Task: estimate the r2SCAN meta-GGA result for Hf2Pt5NiSi8 (space group Pm).
Answer: average distance between Hf and its 10 nearest neighbours 2.760 angstrom

Task: estimate the DFT (PBEsol) result for Ge2 Hf3 Si6 Zr1 (space group No. 5).
Answer: average distance between Hf and its 10 nearest neighbours 2.815 angstrom and average distance between Zr and its 10 nearest neighbours 2.820 angstrom

Task: estimate the DFT (PBEsol) result for Ge4 Hf1 Si4 Ti2 Zr1 (space group No. 5).
Answer: average distance between Hf and its 10 nearest neighbours 2.780 angstrom and average distance between Zr and its 10 nearest neighbours 2.786 angstrom